Crystal & Symmetry & System & Method & Result \\
\hline
Ca₃P₂O₈ & Cmce & - & HSE06 & theoretical minimum direct band gap 5.894 eV \\
BaMnOsO₆ & P312 & spins parallel & B1WC & largest local magnetic moment (spin contribution) 2.682 μ_B \\
La₂Cu₂O₅ & Pbam & +1.2% biaxial strain in the (001) plane & r2SCAN+SOC & mean density of states in a window of roughly ±0.4 eV centred on EF 0.240 states/eV per atom \\
Cu₂SO₄ (cuprous sulfate) & P2/c & - & r2SCAN+D3(BJ) & average first-shell bond length around the Cu site 1.944 Å \\